Calculated properties

formula	space group	case	measured	method	result
Ta3Re3Si2B	P-62m, #189	-	-	r2SCAN meta-GGA	volume per atom 13.9 A^3/atom
LiNi2In	Fm-3m, #225	-	-	r2SCAN meta-GGA	total magnetic moment per atom 0.10 μ_B/atom
Cr2ClF5	C2, #5	-	-	a test of r²SCAN+U's magnetic order (no splitting calculated)	HSE06 mean altermagnetic band splitting 0.000 eV
Ta3As2O10F	C2, #5	-	-	r²SCAN+rVV10	volume per atom 13.9 A^3/atom
RbCu3S2	P-3m1, #164	-	-	DFT (PBE)	total magnetic moment per atom 0.00 μ_B/atom
LiMo2S4F	R3m, #160	-	-	r²SCAN+rVV10	density 4.47 g/cc; E_compound − E_competing phases 30 meV atom⁻¹; E_coh per atom 4.87 eV atom⁻¹
ScNiIr	Imma, #74	-	-	r2SCAN meta-GGA	bulk modulus B 198 GPa
CsCrCoP2	I-4m2	double counting: fixed, kelvin: 600	-	PBEsol+DMFT at 600 K with a fixed double counting	magnetic-ion character at the poorer band edge in DMFT, set to 0 if gapless or if a wide band determines the gap 0.0 %
K2TeBr4	P4/mmm, #123	-	-	r2SCAN meta-GGA	density 3.36 g/cc; E_compound − E_competing phases 49 meV atom⁻¹; E_coh per atom 2.59 eV atom⁻¹
LaPtCu	P-62m, #189	-	-	r2SCAN meta-GGA	density 10.51 g/cc; E_compound − E_competing phases 78 meV atom⁻¹; E_coh per atom 5.27 eV atom⁻¹; N(EF) 0.44 per eV per atom
K3LuCl6	P2_1/c, #14	-	-	DFT (PBE)	ΔEf -2.15 eV atom⁻¹
Ta4MnFeB4	P4/mnc, #128	-	-	r2SCAN meta-GGA	ΔEf -0.71 eV atom⁻¹
Sr3Al2Ge2	Immm, #71	-	-	DFT (PBE)	total magnetic moment per atom 0.00 μ_B/atom
RbNaHfTe3	C2/c, #15	-	-	r²SCAN+rVV10	total magnetic moment per atom 0.00 μ_B/atom
lead sulfate (PbSO4)	I4_1/a, #88	-	PbSO4 (Pnma): density = 6.4 g/cm³, cohesive energy = 2390.4 kJ/mol (standard enthalpy of atomisation at 298 K)	DFT (PBE)	density 6.05 g/cc; E_coh per atom 4.48 eV atom⁻¹
Nd(OH)3·H2O	Pnma	-	-	r²SCAN+rVV10	ΔEf -1.76 eV atom⁻¹